compound	system	method	remark	result
(NH2 + H)/Si(100)-(2×1) with one pair on every dimer and all pairs oriented alike along the row	band of the Si-N stretch of NH bonded to Mo and Si (mixed with the Mo-N stretch of NH bonded to Mo and Si; motion of the slab's own bonds; one mode per cell) at the reacting site after the step N-H* + MoO2Cl2 → N-MoO2Cl* + HCl, computational cell 1.2 nm² in area	r2SCAN+rVV10	the product may have lower forms	mean bond length ⟨r⟩ of the stretching bonds 1.772 Å; axial component of the bond's Cartesian interatomic force constant 14.6 eV/Å²; portion of the band attributable to the stated motion 28 %
α-cristobalite SiO2(101) with 4.9 single silanols per nm²	band of the C-C stretch of CH bonded to two C and Hf (mixed with the bend of CH bonded to two C and Hf; C-C stretch of CH3 bonded to C; the 3rd highest in wavenumber of 3 such; 2 modes per cell) at the reacting site after the step O-H* + Hf(MeCp)2Me(OMe) → O-Hf(MeCp)2(OMe)* + CH4, 1.6 nm² cell	rev-vdW-DF2	the product may have lower forms	mean bond length ⟨r⟩ of the stretching bonds 1.423 Å